DFT results

Al5Sb4Bi [#119], tin-for-bismuth substitution (Sn(Bi)), 1 in 5; PET-OMat-S (machine-learned potential); ΔE_sub 0.26 eV
HfTiS2Se2 [#6], bismuth-for-selenium substitution (Bi(Se)) (next to 1 Hf and 2 Ti), 1 in 8; PBE+D3(BJ); ΔE_sub 2.08 eV
layered LiTiO2, zinc-for-lithium substitution (Zn(Li)), 1 in 7; PBEsol; ΔE_sub 3.23 eV
AgO4I [#121], selenium-for-iodine substitution (Se(I)), 1 in 4; LDA (remark: doubtful: it includes the strain energy of another functional's geometry); ΔE_sub -2.14 eV
silver selenide (Ag2Se) [#19], arsenic-for-selenium substitution (As(Se)), 1 in 8; BLYP+D3 (remark: doubtful: it includes the strain energy of another functional's geometry); ΔE_sub 1.28 eV
WMo3SeTe7 [P3m1], P substituting for Te (site 5 of 7), 1 in 28; SevenNet-0 (machine-learned potential) (remark: doubtful: it includes the strain energy of another functional's geometry); ΔE_sub -0.10 eV
Mo2S2SeTe [#156], bismuth-for-tellurium substitution (Bi(Te)), 1 in 4; r²SCAN+D3(BJ); ΔE_sub 1.28 eV
AuAg5 [P-3m1], Cd substituting for Ag (site 2 of 3), 1 in 20; PBEsol; ΔE_sub -0.35 eV